| Formula | Symmetry | System | Method | Volume per atom [Å3/atom] |
|---|---|---|---|---|
| GeSi3C3Sn | No. 8 | +0.75% isotropic strain within the (001) plane | DFT-PBEsol | 14.1 |